BaAuGa in P2_13, No. 198 was studied in DFT-r2SCAN, where its bulk modulus B_0 equals 52 GPa. monoclinic AgSbS2 in C2/c, No. 15 was studied in r²SCAN+rVV10, where its bulk modulus B_0 equals 32 GPa. Ga3Ru(NO2)4(NO3)16 in C2, No. 5 was studied in r²SCAN+rVV10, where its bulk modulus B_0 equals 19 GPa. Within DFT-r2SCAN, CrSI in Pmmn is found to have a bulk modulus B_0 of 22 GPa. Within DFT-PBEsol, α-ThSi2-type LaSi2 in I41/amd is found to have a bulk modulus B_0 of 86 GPa. Mg2GaSbN4 in Pc, No. 7 was studied in r²SCAN+rVV10, where its bulk modulus B_0 equals 145 GPa. LiGeON in Pca2_1, No. 29 was studied in r²SCAN+rVV10, where its bulk modulus B_0 equals 97 GPa. Ti3C2As in P6_3/mmc, No. 194 was studied in DFT-PBEsol, where its bulk modulus B_0 equals 203 GPa. ZrTaCo4 in F-43m, No. 216 was studied in DFT-r2SCAN, where its bulk modulus B_0 equals 199 GPa. Ag3SbTe3 in R-3, No. 148 was studied in r²SCAN+rVV10, where its bulk modulus B_0 equals 40 GPa. Within r²SCAN+U, MnFeNb4O12 in P21212 is found to have a bulk modulus B_0 of 152 GPa. Within DFT-r2SCAN, ZrFe6Al6 in Immm is found to have a bulk modulus B_0 of 126 GPa. ScTaO4 in Cmmm was studied in DFT-r2SCAN, where its bulk modulus B_0 equals 208 GPa. DyAl2 in Fd-3m was studied in DFT-r2SCAN, where its bulk modulus B_0 equals 87 GPa. In experiments on NiO (Fm-3m), the bulk modulus is 199 GPa (bunsenite, isothermal, XRD compression). NiO in Fm-3m, No. 225 was studied in r²SCAN+rVV10, where its bulk modulus B_0 equals 224 GPa. Within r²SCAN+rVV10, PtSbTe in Pbca, No. 61 is found to have a bulk modulus B_0 of 104 GPa. MgHfBr6 in R-3, No. 148 was studied in r²SCAN+rVV10, where its bulk modulus B_0 equals 29 GPa. trirutile Cr2TeO6 was studied in r²SCAN+rVV10, where its bulk modulus B_0 equals 229 GPa. Within DFT-r2SCAN, Co3Sn5Si in C2/m, No. 12 is found to have a bulk modulus B_0 of 84 GPa. Mg3PdCu in Cmcm, No. 63 was studied in DFT-PBEsol, where its bulk modulus B_0 equals 67 GPa. HgGaSbTe in R3m, No. 160 was studied in DFT-r2SCAN, where its bulk modulus B_0 equals 46 GPa. Within DFT-r2SCAN, NaLiBi2 in P4/mmm is found to have a bulk modulus B_0 of 35 GPa. Within r²SCAN+rVV10, Ba3Sn4Bi in Cmcm, No. 63 is found to have a bulk modulus B_0 of 34 GPa. Ca2MgO3 in P-3m1, No. 164 was studied in DFT-r2SCAN, where its bulk modulus B_0 equals 129 GPa.